DFT results

When BaInFeF6 (space group P3m1) is calculated with HSE06, the lattice constant a is 5.838 Å, the lattice constant c is 4.732 Å, the density is 5.017 g/cm³ and the mean distance to the nearest neighbour is 2.118 Å.
We ran optB88-vdW on SrGeP2 (space group I-42d) (remark: doubtful: it includes the strain energy of another functional's geometry) and found that its energy of formation is -0.61 eV/atom.
We ran PET-OMat-S+D3(BJ) (machine-learned potential) on H3SBr (space group R3m) (+3% uniaxial strain along [1-100], other dimensions held) (remark: without LO-TO splitting) and found that its top optical phonon is 2115 cm-1.
We ran PBEsol+DMFT on TaNbMoRh (space group F-43m) and found that its largest lasting moment of a d shell in the paramagnet is 0.140 μB, its largest instantaneous moment of a d shell is 1.724 μB and its mass enhancement of the quasiparticles is 1.104.
We ran PBEsol on Hf4InSnN2 (space group P-6m2) and found that its elastic constant C33 is 269.6 GPa, its elastic constant C44 is 101.5 GPa, its Poisson's ratio (Hill average) is 0.255, its longitudinal speed of sound in a polycrystal is 4.797 km/s, its transverse speed of sound in a polycrystal is 2.750 km/s and its elastic Debye temperature is 358.3 K.
We ran SevenNet-0 (machine-learned potential) on Zr4RuRh (space group P4/mmm) and found that its lowest optical phonon at the zone centre (negative if imaginary) is 15.71 cm⁻¹.
We ran r2SCAN on Hf2ZnN (space group R-3m) and found that its volume is 15.4 Å³/atom.
We ran r2SCAN on CuAsSe (space group P-3m1) and found that its energy of formation is -0.11 eV/atom.
When Mn2FeSn3 (space group Cmmm) is calculated with HSE06 (remark: doubtful), the volume is 21.1 Å³/atom.
When Fe2Ni3 (space group I4/mmm) is calculated with AM05 (remark: doubtful: it includes the strain energy of another functional's geometry), the energy of formation is -0.04 eV/atom.
In experiments on MgMoO4 (C2/m), the formation enthalpy is -329.9 kcal/mol (298 K). We ran LDA on MgMoO4 (space group C2/c) and found that its energy of formation is -2.42 eV/atom.
We ran N12 on Ba6NaCd2In3 (space group Immm) (+2% biaxial strain in the (010) plane) and found that its volume is 39.2 Å³/atom.
When Ti3O (space group Cmcm) is calculated with PBEsol, the energy of formation is -1.24 eV/atom.
We ran HSE12 on Rb2TeO2F4 (space group I4/m) ([001] axis strained by -2.4%, remaining dimensions unchanged) and found that its computed smallest direct gap is 5.842 eV.
We ran r2SCAN on MoVN (space group P3m1) (keeping the TiVN lattice) and found that its resistivity from phonons at 300 K (in the basal plane) is 27.83 μΩ cm, its resistivity from phonons at 300 K (along c) is 21.90 μΩ cm, its electron-phonon coupling constant λ is 1.057 and its electrons' mean free path at 300 K is 2.352 nm.
We ran r2SCAN on VZrTaO6 (space group P42nm) and found that its volume is 11.7 Å³/atom.